Calculated properties

Formula; Space group; Case; Method; Remark; Result; lab value
trigonal CdTe6Zn5; P3m1; Sb at the Zn position (SbZn) (site 4 of 5), on 1 of 15 sublattice sites; r2SCAN; -; "calculated maximum gap around the Fermi energy 0.924 eV; calculated ε(lowest unoccupied) − ε(highest occupied) 0.000 eV"; -
tetragonal CaGe2PtSi (1 0 0); I4mm; 13.1 Å thick film; HSE06; doubtful: it includes the strain energy of another functional's geometry; γ_surf 0.82 J/m^2; -
Cu2GeSe3; Cmc21; S substituting for Se (next to 3 Cu and 1 Ge), 1 in 18; HSE12; -; "calculated maximum gap around the Fermi energy 1.162 eV; calculated ε(lowest unoccupied) − ε(highest occupied) 1.162 eV"; undoped Cu2GeSe3 (monoclinic): band gap 0.78 eV
LaVO4; P4/nbm; (100) surface, 11.5 Å film; HISS; doubtful: it includes the strain energy of another functional's geometry; γ_surf 0.47 J/m^2; -
monoclinic As6Sc5Ti (0 1 0); C2/m; 11.4 Å thick film; r2SCAN; -; calculated energy gap 0.00 eV; -
Nb10Si7; P-31m; Ga substituting for Si (6-fold site), 1 in 14; HSE06; -; substitutional energy 0.99 eV; -
In2Al8N8SbAs; P-4; -; HSE06; -; "hole eff. mass (directional harmonic avg.) 2.015 m0; ΔH_mix relative to InAl4N4As (I-4) and InAl4N4Sb (I-4) 5.731 meV per atom"; -
rhombohedral NiTe (nickel(II) telluride); R3m; nanosheet, 3 ML; LDA; -; density of states within about 0.2 eV of the Fermi energy 0.747 states/eV per atom; -
PtNb2Te6; C2/m; sheet, 1 layer; r2SCAN+rVV10; -; cleavage energy Ecl 0.38 J/m^2; -
monoclinic AlGaMg2Se3Te2; C2/m; -; PET-OMAD-S+D3(BJ) (machine-learned potential); -; average volume per atom 24.1 Å³ per atom; -
trigonal ordered AlP0.25As0.75; P3m1; -; HISS; -; average electron effective mass 0.33 m0; -
CaCoO2; Cmmm; -; HSE06; -; calculated energy gap 2.75 eV; -
scheelite SrWO4; I41/a; Lu substituting for Sr, 25% Lu; r2SCAN; -; "calculated maximum gap around the Fermi energy 3.736 eV; calculated ε(lowest unoccupied) − ε(highest occupied) 0.103 eV"; -
monoclinic AlIn7P2Sb6; Pm; -; PET-OMat-S (machine-learned potential); -; average volume per atom 33.1 Å³ per atom; -
CaSc2Pt3; P4/mmm; Co substituting for Pt (14-fold site), 1 in 12; LDA; -; density of states within about 0.4 eV of the Fermi energy 0.532 states/eV per atom; -
MgRh2NiN; P4/mmm; neutral Ni vacancy, 30-atom cell; r2SCAN+rVV10; -; density of states within about 0.4 eV of the Fermi energy 0.647 states/eV per atom; -
Bi2S2Se; -; I at the Se position (ISe) in a sheet, on 1 of 7 sublattice sites; PBEsol+D3(BJ); doubtful: it includes the strain energy of another functional's geometry; substitutional energy 0.49 eV; -
Pt3S4SeTe; -; P at the S position (PS) (site 1 of 2) in a sheet, on 1 of 16 sublattice sites; HSE06; -; "calculated maximum gap around the Fermi energy 1.375 eV; calculated ε(lowest unoccupied) − ε(highest occupied) 0.000 eV"; -
orthorhombic CuLaO3; Imma; neutral O monovacancy (VO) (6-fold site), 40-atom simulation cell; r2SCAN; -; "mean radial shift ⟨Δr⟩ of the defect's first neighbours (negative if inward) -0.083 angstrom; maximum host-atom displacement 0.247 angstrom"; -
Ca4YSe5; I4/m; -; PBEsol; -; "stiffness matrix element C33 141.8 GPa; stiffness matrix element C44 27.71 GPa; VRH Poisson's ratio 0.232; isotropic aggregate VP 5.011 km s⁻¹; S-wave velocity of the polycrystalline material 2.960 km s⁻¹; θD^el 336.0 K"; -
In5GaAs2Sb4; Pm; -; PBEsol; -; "unit cell dimension a 7.063 angstrom; unit-cell edge length b 4.071 angstrom; lattice parameter c 10.43 angstrom"; -
orthorhombic HfPtSi2; Pmn21; -; PET-OMat-S (machine-learned potential); without LO-TO splitting; maximum zone-center phonon frequency (no LO-TO splitting) 346 cm^-1; -
tetragonal Ag5Ga4 (1 0 0); I4/mmm; 9.9 Å thick film; PBEsol; -; vacuum work function 4.23 eV; -
rhombohedral Ca2HgI4; R-3m; -; rVV10; -; lowest zone-centre optic mode frequency (negative when imaginary) 18.90 cm^-1; -